First-principles data

HSE06+D3(BJ)//r2SCAN+rVV10 gives one F adatom on a single-layer h-BN sheet (remark: not checked against measurements) an E$_{ad}$, free-atom reference (negative for exothermic adsorption) of -1.098 eV. ωB97M-V/C-PCM//B3LYP-D4 with no outer waters predicts that the aqueous equilibrium [Rh(H2O)6]³⁺ + NH2OH ⇌ [Rh(NH2OH)(H2O)5]³⁺ + H2O (ligand, in any protonation state: hydroxylamine) (remark: the same calculation in ωB97M-V/SMD missed its lab check) has a base-10 logarithm of the binding constant K at 25 °C of 13.7. LAK on r2SCAN geometries gives an In atom (bonded to 6 O; 3.85 Å from the defect) at an O vacancy holding one H (charge +1; as H on metal; the missing O was bonded to 1 In, 1 Ga and 1 Zn; nearest metals Ga at 1.9 Å, Zn at 2.2 Å, Zn at 2.7 Å, In at 3.0 Å and Ga at 3.7 Å) in In-Ga-Zn oxide (amorphous, 2:1:2 metal atomic ratio) (remark: such values missed their lab check, which had only other elements; a learned potential made the glass; the sign means little, as η is near 1) a ¹¹⁵In quadrupolar coupling constant C_Q of -155 MHz. RPBE ΔSCF on r2SCAN+rVV10 geometries gives a C atom (in C2H5; bonded to 3 H and C; one of 2 alike) of reacted AlEt3 (split into C2H5Al (on Pd) and 2 × C2H5 (on Pd)) on bare Pd(111) (coverage 0.95 per nm²) (remark: not checked against measurements; other products may be lower) a core-level C 1s binding-energy shift (relative to C bonded to 3 H and C in gaseous AlEt3, after adding the adsorbate-free surface's work function) of -1.26 eV. r²SCAN gives an O atom (bonded to 3 In and 1 Ga; 3.51 Å from the defect) at an O vacancy with one H 3.5 Å away (charge -1; as H on metal; the missing O was bonded to 1 In and 2 Ga; the metals nearest to the vacant site are In at 1.5 Å, Ga at 1.7 Å, In at 2.6 Å, Ga at 2.9 Å and Ga at 3.2 Å) in In-Ga-Zn oxide (amorphous, 1:2:1 metal atomic ratio) (remark: such values missed their lab check; a learned potential made the glass; metals trap two of the electrons, and in HSE06 such forms are almost never as stable as charge +1) a ¹⁷O QCC (C_Q) of -2.87 MHz and a η$_Q$ of 0.76. LAK on r2SCAN geometries predicts that an O atom (bonded to 1 In and 3 Zn; 3.42 Å from the defect) at interstitial H (charge +1; as a hydroxyl; nearest metals Zn at 2.3 Å, Zn at 2.4 Å, Zn at 2.5 Å, Zn at 2.5 Å and Zn at 2.8 Å) in non-crystalline In-Zn oxide of metal composition In:Zn = 1:5 (remark: such values missed their lab check; a learned potential made the glass) has a ¹⁷O QCC (C_Q) of 2.14 MHz. r²SCAN gives an N vacancy with added 2 H near the interface of Al2O3 on Al0.25Ga0.75N(0001) (1.5 Å into the Al0.25Ga0.75N from interface 1, the Ga face, (0001), of Al0.25Ga0.75N against Al2O3) (remark: one site in one model; a metastable level in HSE06; the passivant doesn't stay bonded at the defect; the defect moves or rebonds away from this site; an unsure charge correction; its depth differs with its charge; the same calculation in HSE06 missed its lab check) an E(+5/+4) − E$_V$, with E$_V$ of Al$_{0.25}$Ga$_{0.75}$N of 1.18 eV and an E(+4/+3) − E$_V$, with E$_V$ of Al$_{0.25}$Ga$_{0.75}$N of 0.90 eV. PBEsol on rescaled r2SCAN geometries predicts that cleavage fracture on a (10-10) plane decorated with Si_N substitutional defects in hexagonal AlN (P6$_3$mc, #186) (wurtzite-type, 1 Si per 4 planar primitive cells (1.62 at./nm²), electrically neutral cell, fracture through the 1.79 Å gap between atomic planes, Al and N in the outermost layer of each face) (remark: not checked against measurements; may depend on the slab's thickness) has a segregation energy per Si atom from the bulk to the relaxed fracture surface (negative for an embrittler) of -4.76 eV, a relative change in relaxed W$_{sep}$ vs. the pure crystal of -26.2 % and a Griffith work of fracture after relaxation (both fracture surfaces together) of 3.46 J/m2.